Simulation summary

diamond cubic silicon [Fd$\bar{3}$m], germanium–selenium defect pair (Ge$_{\mathrm{Si}}$–Se$_{\mathrm{Si}}$), charge +1, spin 1/2, about C3v symmetry, nucleus: Se with 3 Si at 2.49 to 2.51 Å and 1 Ge at 2.66 Å, part of the defect, 2.66 Å from the atom with the most spin; DD-PBE0 on HSE06 geometries (remark: probably depends on the cell's size; the isotropic part lacks core polarization); ⁷⁷Se isotropic hyperfine constant a$_{iso}$: 1590 MHz; anisotropic ⁷⁷Se hyperfine coupling constant b (A∥ = a + 2b): -1.50 MHz